Calculated properties

Formula	Space group	Case	Theory	Remark	Result
CeO2(111) [Fm-3m] covered by PtSn2(111) [Fm-3m]	-	-	r2SCAN+rVV10	this method failed a lab check: work of separation	work of separation 0.739 J/m²
HfCuGe2	P4/nmm	(111) surface	DFT-r2SCAN	-	work function 4.57 eV